Formula & Space group & Case & lab value & Functional & Remark & Result \\
\hline
orthorhombic Ag$_{2}$FeGeSe$_{4}$ & Pmn2$_{1}$ & - & - & PET-OMat-S (machine-learned potential) & not the ground state & VRH shear modulus G 14.92 GPa; modulus of elasticity (Hill average) 40.56 GPa; VRH Poisson's ratio 0.359; polycrystalline longitudinal sound velocity 3.547 km/s; polycrystalline transverse sound velocity 1.661 km/s; Debye temperature from elastic constants 189.6 K \\
monoclinic LuSc$_{5}$SiSe$_{3}$S$_{2}$ & Cm & - & - & PET-OMat-S (machine-learned potential) & - & VRH shear modulus G 45.92 GPa; modulus of elasticity (Hill average) 115.9 GPa; VRH Poisson's ratio 0.262; polycrystalline longitudinal sound velocity 5.325 km/s; polycrystalline transverse sound velocity 3.025 km/s; Debye temperature from elastic constants 368.2 K \\
ZrTa3Ga2 & Fmm2 & - & - & PET-OMAD-S (machine-learned potential) & - & VRH shear modulus G 90.05 GPa; modulus of elasticity (Hill average) 226.8 GPa; VRH Poisson's ratio 0.259; polycrystalline longitudinal sound velocity 4.724 km/s; polycrystalline transverse sound velocity 2.693 km/s; Debye temperature from elastic constants 344.9 K \\
orthorhombic Fe$_{11}$Si & Cmmm & - & - & SevenNet-0 (machine-learned potential) & - & VRH shear modulus G 54.58 GPa; modulus of elasticity (Hill average) 146.2 GPa; VRH Poisson's ratio 0.340; polycrystalline longitudinal sound velocity 5.410 km/s; polycrystalline transverse sound velocity 2.666 km/s; Debye temperature from elastic constants 393.9 K \\
monoclinic Nb$_{10}$Mo & C2/m & - & - & PET-OMat-S (machine-learned potential) & - & VRH shear modulus G 11.98 GPa; modulus of elasticity (Hill average) 35.13 GPa; VRH Poisson's ratio 0.467; polycrystalline longitudinal sound velocity 4.726 km/s; polycrystalline transverse sound velocity 1.181 km/s; Debye temperature from elastic constants 153.1 K \\
tetragonal Ni$_{7}$Al & I4/mmm & - & - & SevenNet-l3i5 (machine-learned potential) & - & VRH shear modulus G 73.44 GPa; modulus of elasticity (Hill average) 195.7 GPa; c$_{11}$ 247.0 GPa; c$_{12}$ 161.5 GPa; c$_{13}$ 170.7 GPa; c$_{33}$ 250.2 GPa \\
Co2PdSi2 & P4/mbm & - & - & MACE-MPA-0 (machine-learned potential) & - & VRH shear modulus G 67.82 GPa; modulus of elasticity (Hill average) 182.5 GPa; c$_{11}$ 285.6 GPa; c$_{12}$ 172.9 GPa; c$_{13}$ 134.3 GPa; c$_{33}$ 321.5 GPa \\
hexagonal Zr$_{2}$Sn & P6$_{3}$/mmc & keeping the Ti$_{2}$Sn lattice & - & SevenNet-0 (machine-learned potential) & - & VRH shear modulus G 53.85 GPa; modulus of elasticity (Hill average) 150.6 GPa; c$_{11}$ 359.5 GPa; c$_{12}$ 260.9 GPa; c$_{13}$ 145.0 GPa; c$_{33}$ 402.1 GPa \\
HfIrAu & Cmcm & - & - & SevenNet-0 (machine-learned potential) & - & VRH shear modulus G 30.22 GPa; modulus of elasticity (Hill average) 85.83 GPa; VRH Poisson's ratio 0.420; polycrystalline longitudinal sound velocity 3.544 km/s; polycrystalline transverse sound velocity 1.315 km/s; Debye temperature from elastic constants 169.6 K \\
cubic LiCu$_{3}$ & Pm$\bar{3}$m & - & - & PET-MAD-S 1.6 (machine-learned potential) & - & VRH shear modulus G 38.07 GPa; modulus of elasticity (Hill average) 101.3 GPa; c$_{11}$ 122.3 GPa; c$_{12}$ 88.24 GPa; c$_{44}$ 64.70 GPa; VRH Poisson's ratio 0.331 \\
tetragonal disodium oxide & P4$_{2}$/mnm & - & - & PBEsol & - & VRH shear modulus G 19.53 GPa; modulus of elasticity (Hill average) 50.55 GPa; c$_{11}$ 48.12 GPa; c$_{12}$ 38.62 GPa; c$_{13}$ 27.10 GPa \\
rhombohedral HgZn$_{6}$Se$_{7}$ & R3m & - & - & Stillinger-Weber (force field) & - & VRH shear modulus G 25.81 GPa; modulus of elasticity (Hill average) 67.96 GPa; c$_{11}$ 102.3 GPa; c$_{12}$ 45.88 GPa; c$_{13}$ 40.90 GPa; c$_{33}$ 96.77 GPa \\
trigonal Ba$_{3}$Nb$_{2}$ZrO$_{9}$ & P$\bar{3}$m1 & - & - & SevenNet-0 (machine-learned potential) & - & VRH shear modulus G 73.00 GPa; modulus of elasticity (Hill average) 189.1 GPa; c$_{11}$ 247.6 GPa; c$_{12}$ 102.7 GPa; c$_{13}$ 112.1 GPa; c$_{33}$ 237.1 GPa \\
orthorhombic FePtPd$_{14}$ & Amm2 & - & - & EAM (force field) & - & VRH shear modulus G 54.13 GPa; modulus of elasticity (Hill average) 148.6 GPa; VRH Poisson's ratio 0.373; polycrystalline longitudinal sound velocity 4.636 km/s; polycrystalline transverse sound velocity 2.088 km/s; Debye temperature from elastic constants 287.2 K \\
Sr2MgH6 & P-3m1 & - & - & LDA & - & VRH shear modulus G 43.24 GPa; modulus of elasticity (Hill average) 101.1 GPa; c$_{11}$ 106.7 GPa; c$_{12}$ 15.30 GPa; c$_{13}$ 27.35 GPa \\
Al3Ga3Sb4As2 & P3m1 & - & - & PBEsol & - & VRH shear modulus G 31.27 GPa; modulus of elasticity (Hill average) 79.26 GPa; c$_{11}$ 102.8 GPa; c$_{12}$ 37.31 GPa; c$_{13}$ 29.48 GPa; c$_{33}$ 113.2 GPa \\
monoclinic Mg$_{3}$SnPb$_{2}$As$_{3}$Sb$_{3}$ & Cm & - & - & r2SCAN & - & VRH shear modulus G 16.68 GPa; modulus of elasticity (Hill average) 43.81 GPa; VRH Poisson's ratio 0.313; polycrystalline longitudinal sound velocity 3.433 km/s; polycrystalline transverse sound velocity 1.791 km/s; Debye temperature from elastic constants 188.3 K \\
orthorhombic CaMgPb$_{2}$P$_{4}$ & Aem2 & - & - & MACE-MPA-0 (machine-learned potential) & - & VRH shear modulus G 6.42 GPa; modulus of elasticity (Hill average) 18.37 GPa; max. Γ phonon freq. (computed cell) 308.6 cm^-1; total energy with respect to the I$\bar{4}$-ordered phase 12.13 meV/atom; VRH Poisson's ratio 0.431; polycrystalline longitudinal sound velocity 3.511 km/s \\
monoclinic CaCdAs & C2/m & - & - & SevenNet-l3i5+D3(BJ) (machine-learned potential) & - & VRH shear modulus G 18.97 GPa; modulus of elasticity (Hill average) 50.24 GPa; VRH Poisson's ratio 0.324; polycrystalline longitudinal sound velocity 3.818 km/s; polycrystalline transverse sound velocity 1.947 km/s; Debye temperature from elastic constants 221.7 K \\
monoclinic CaTe$_{2}$O$_{5}$ & C2/c & - & - & MACE-MPA-0+D3(BJ) (machine-learned potential) & - & VRH shear modulus G 21.15 GPa; modulus of elasticity (Hill average) 54.90 GPa; VRH Poisson's ratio 0.298; polycrystalline longitudinal sound velocity 3.949 km/s; polycrystalline transverse sound velocity 2.118 km/s; Debye temperature from elastic constants 276.5 K \\
CoPt4Ni8 & C2/m & - & - & MACE-MPA-0 (machine-learned potential) & - & VRH shear modulus G 87.60 GPa; modulus of elasticity (Hill average) 231.9 GPa; VRH Poisson's ratio 0.324; polycrystalline longitudinal sound velocity 5.025 km/s; polycrystalline transverse sound velocity 2.566 km/s; Debye temperature from elastic constants 368.2 K \\
SbCl3 & P-31m & - & - & rVV10 & - & VRH shear modulus G 5.69 GPa; modulus of elasticity (Hill average) 14.87 GPa; c$_{11}$ 27.07 GPa; c$_{12}$ 13.79 GPa; c$_{13}$ 4.90 GPa \\
monoclinic Sr$_{2}$MgBr$_{6}$ & C2/m & - & - & PET-MAD-S 1.6+D3(BJ) (machine-learned potential) & - & VRH shear modulus G 13.78 GPa; modulus of elasticity (Hill average) 35.02 GPa; VRH Poisson's ratio 0.271 \\
Pt7Ag4 & C2/m & - & - & EAM (force field) & - & VRH shear modulus G 53.97 GPa; modulus of elasticity (Hill average) 148.6 GPa; VRH Poisson's ratio 0.377; polycrystalline longitudinal sound velocity 3.925 km/s; polycrystalline transverse sound velocity 1.744 km/s; Debye temperature from elastic constants 236.1 K \\
orthorhombic SrB$_{2}$S$_{4}$ & Cccm & - & - & PET-MAD-S 1.6 (machine-learned potential) & - & VRH shear modulus G 30.85 GPa; modulus of elasticity (Hill average) 76.34 GPa; energy relative to the R$\bar{3}$ phase -39.42 meV/atom; VRH Poisson's ratio 0.237; polycrystalline longitudinal sound velocity 5.579 km/s; polycrystalline transverse sound velocity 3.275 km/s \\
Pd5Ag4 & C2/m & - & - & PET-OMAD-S (machine-learned potential) & - & VRH shear modulus G 47.11 GPa; modulus of elasticity (Hill average) 127.9 GPa; VRH Poisson's ratio 0.357; polycrystalline longitudinal sound velocity 4.289 km/s; polycrystalline transverse sound velocity 2.023 km/s; Debye temperature from elastic constants 272.2 K \\
rhombohedral Nb$_{2}$Co$_{3}$Ag$_{2}$ & R3m & - & - & MACE-MPA-0 (machine-learned potential) & - & VRH shear modulus G 27.43 GPa; modulus of elasticity (Hill average) 77.14 GPa; c$_{11}$ 208.0 GPa; c$_{12}$ 135.4 GPa; c$_{13}$ 86.49 GPa; c$_{33}$ 204.6 GPa \\
tetragonal V$_{2}$RhCo & P4/mmm & - & - & PET-OMat-S (machine-learned potential) & - & VRH shear modulus G 74.77 GPa; modulus of elasticity (Hill average) 200.5 GPa; c$_{11}$ 344.2 GPa; c$_{12}$ 93.64 GPa; c$_{13}$ 177.6 GPa; c$_{33}$ 308.7 GPa \\
tetragonal C$_{4}$H$_{12}$Cl$_{2}$CuN$_{20}$ & P4nc & - & - & r2SCAN+D3(BJ) & - & VRH shear modulus G 10.89 GPa; modulus of elasticity (Hill average) 27.98 GPa; c$_{11}$ 34.95 GPa; c$_{12}$ 23.80 GPa; c$_{13}$ 12.74 GPa; c$_{33}$ 30.40 GPa \\
rocksalt beryllia & - & - & BeO (P63mc): shear modulus = 159.2 GPa; BeO (wurtzite, P63mc): Young's modulus = 310 GPa (ceramic, 298 K) & PBEsol & - & VRH shear modulus G 165.6 GPa; modulus of elasticity (Hill average) 407.9 GPa; c$_{11}$ 338.5 GPa; c$_{12}$ 211.2 GPa; c$_{44}$ 307.0 GPa \\
WPd4 & I4/m & - & - & SevenNet-l3i5 (machine-learned potential) & - & VRH shear modulus G 54.91 GPa; modulus of elasticity (Hill average) 151.0 GPa; c$_{11}$ 273.4 GPa; c$_{12}$ 160.5 GPa; c$_{13}$ 176.1 GPa; c$_{33}$ 235.1 GPa \\
cubic potassium hydride & Fm$\bar{3}$m & - & - & PBEsol+D3(BJ) & - & VRH shear modulus G 12.46 GPa; modulus of elasticity (Hill average) 30.02 GPa; c$_{11}$ 40.61 GPa; c$_{12}$ 5.12 GPa; c$_{44}$ 9.80 GPa \\